Calculations on ilmenite-type zinc metagermanate with HSEsol yield a calculated band gap of 4.36 eV.
With r2SCAN+SOC, we obtain for a neutral H interstitial in BaPd2Bi3 (space group R-3m) (24-atom cell, from the pure elements) (remark: doubtful: it includes the strain energy of another functional's geometry) a defect formation energy of 1.46 eV.
With DFT-r2SCAN, we obtain for Ag on the Ni site (Ag_Ni) (10-fold site) in CoNi₃GeSi₃ (space group No. 25) (1 in 12) a substitution energy of 2.30 eV.
With DFT-r2SCAN, we obtain for a neutral Ba-site vacancy (V_Ba) (next to 3 Ag) in Ba₈AuAg₃ (space group No. 166) (24-atom cell) a density of states within about 0.4 eV of the Fermi level of 1.087 states/eV per atom.
With LAK, we obtain for Sn on the Al site (Sn_Al) (next to 2 Ni and 6 Ru) in Ru₆NiAl₇ (space group No. 148) (1 in 14) a density of states within about 0.4 eV of the Fermi level of 0.583 states/eV per atom.
Calculations on a neutral N-site vacancy (V_N) (site 2 of 2) in Al₂NP (space group No. 156) (32-atom cell, from the pure elements) with MACE-MPA-0 (machine-learned potential) yield a defect formation energy of 4.16 eV.
With DFT-HSE06, we obtain for Cs substituting for Rb in RbBe2F5 (space group C2) (25% Cs) a calculated widest gap near the Fermi level of 9.257 eV and a calculated gap between filled and empty levels of 9.257 eV.
Calculations on SrHN (space group No. 107) with DFT-HSE06 yield a volume of 14.3 Å³/atom.
With DFT-HSE06, we obtain for As on the S site (As_S) (site 2 of 3) in wurtz-stannite Ag₂CdGeS₄ (1 in 16) a substitution energy of 1.70 eV.
Calculations on Hf₂PdSi₂ (100) (space group No. 12) (13.4 Å film) with r2SCAN-L (remark: doubtful: it includes the strain energy of another functional's geometry) yield a surface energy of 1.98 J/m2.
Calculations on a neutral U-site vacancy (V_U) in NaUO₄ (space group No. 166) (24-atom cell) with r2SCAN+SOC (remark: doubtful) yield a density of states within about 0.4 eV of the Fermi level of 0.202 states/eV per atom.
With PET-OMat-S (machine-learned potential), we obtain for Pd on the Pt site (Pd_Pt) (4-fold site) in Ca₂TiPt₃Si₄ (space group No. 21) (1 in 9) a substitution energy of 0.65 eV.